Computed values

* CrIrAl2 (Fm-3m), (110) surface, 8.5 Å film: PET-OMat-S (machine-learned potential) E_surf 1.62 J/m^2
* Nb3In (Pm-3n), Ti substituting for Nb, 1 in 24: r2SCAN+SOC energy of substitution -0.29 eV
* Co-Cu-Al compound Co2CuAl3 (P4/mmm, tetragonal), (101)-oriented surface, film thickness 10.8 Å: HSE12s (remark: doubtful: the cells may be in different spin or electronic states, so their differences needn't come from the stated change) work function Φ 3.81 eV
* Nb3WV2C6 (Pm), neutral V vacancy (site 1 of 2), 24-atom cell, from the pure elements: hybrid DFT (HSE06) (remark: doubtful: it includes the strain energy of another functional's geometry) formation enthalpy 4.72 eV
* As2SSe2 (C2/m, monoclinic), arsenic-site cadmium (CdAs) (6-fold site), sublattice concentration 1/12: r2SCAN+D4 energy of substitution -0.64 eV
* Li3NbO4 (lithium orthoniobate) (I4/mmm, tetragonal), (100)-oriented surface, film thickness 4.1 Å: DFT (PBEsol) E_vac − E_VBM 5.95 eV
* Nb2CoNi3 (P63/mmc), Fe substituting for Co, 1 in 6: DFT (r2SCAN) energy of substitution -0.01 eV
* Co2TiO4 (cobalt orthotitanate) (Imma, orthorhombic), neutral titanium antisite on the cobalt site (TiCo) (4-fold site), supercell size: 28 atoms, reference: pure elements: r2SCAN+rVV10 (remark: not the ground state) formation enthalpy -3.98 eV
* D03 Fe3Ga (Fm-3m), Os substituting for Fe (next to 8 Fe), 1 in 24: BLYP electronic DOS in a window of about ±0.4 eV centered on the Fermi energy 1.060 states/eV per atom, DOS spin polarization near E_F -33.24 %, total spin magnetic moment of the cell 47.92 μ_B, largest single-site spin moment (m_max) 2.417 μ_B
* tetragonal silver thiogallate, gallium-site boron (BGa), sublattice concentration 1/8: DFT (PBEsol) energy of substitution 1.15 eV
* ZnTe (zinc telluride) (R-3m, rhombohedral), two-dimensional crystal, layer count 2: r2SCAN+D3(BJ) harmonic mean of the directional hole effective masses 0.243 m_0
* Ba3ScTi2O9 (barium scandium titanium oxide) (P-3m1, trigonal), neutral oxygen vacancy defect (VO) (next to 1 Sc and 1 Ti), 30-atom supercell: PBEsol+U largest single-site spin moment (m_max) 0.000 μ_B
* KTaO3 (KTO) (R-3, rhombohedral), (11-20)-oriented surface, film thickness 5.4 Å: HISS E_vac − E_VBM 7.66 eV
* Li-Zn-Ag compound LiZn7Ag6 (Amm2, orthorhombic): DFT (r2SCAN) reflectivity at 589 nm 77.22 %, optical constant n at 589 nm 0.907, k at 589 nm 3.506, optical constant n at 193 nm 0.750, k at 193 nm 1.514
* Ti-Ga compound TiGa2 (I41/amd, tetragonal), (001)-oriented surface, film thickness 6.0 Å: hybrid DFT (HSE06) (remark: doubtful) electronic DOS in a window of about ±0.2 eV centered on the Fermi energy 0.376 states/eV per atom
* ScCo2In (P4/mmm), neutral In vacancy, 32-atom cell, from the pure elements: hybrid DFT (HSE06) (remark: doubtful: it includes the strain energy of another functional's geometry) formation enthalpy 3.65 eV
* Pd3Ni7 (C2/m): DFT (PBEsol) electronic DOS in a window of about ±0.2 eV centered on the Fermi energy 1.640 states/eV per atom, DOS spin polarization near E_F -79.05 %, largest single-site spin moment (m_max) 0.749 μ_B
* antiperovskite Ba3SnO, tin-site tellurium (TeSn), sublattice concentration 1/7: r2SCAN+D3(BJ) calculated electronic gap between occupied and empty levels 0.000 eV
* Cd4HgS3Se2 (R3m, rhombohedral): PET-MAD-S 1.6 (machine-learned potential) (remark: without LO-TO splitting) top zone-centre optical mode 285 cm⁻¹
* V-Cr-Pd compound VCrPd14 (P4/mmm, tetragonal), neutral vanadium antisite on the palladium site (site 3 of 5), 32-atom supercell: DFT (PBEsol) (remark: doubtful) electronic DOS in a window of about ±0.4 eV centered on the Fermi energy 1.111 states/eV per atom, DOS spin polarization near E_F 4.86 %, total spin magnetic moment of the cell 3.447 μ_B, largest single-site spin moment (m_max) 2.692 μ_B
* MgCd4S3Se2 (Cm, monoclinic), cadmium-site lead (PbCd) (site 4 of 4), sublattice concentration 1/16: HISS+SOC calculated width of the largest electronic gap close to E_F 2.076 eV, calculated electronic gap between occupied and empty levels 2.076 eV
* CdZn4SSe4 (I-4m2, tetragonal): DFT (PBEsol) volume 22.7 Å³ per atom
* IrRh2Pt (P4/mmm), (110) surface, 5.7 Å film: hybrid DFT (HSE06) electronic DOS in a window of about ±0.2 eV centered on the Fermi energy 0.802 states/eV per atom
* Y6BiSe5 (yttrium bismuth selenide) (C2/m, monoclinic): DFT (r2SCAN) lattice constant a 7.161 Å, length of lattice vector b 12.44 Å, unit-cell parameter c 7.195 Å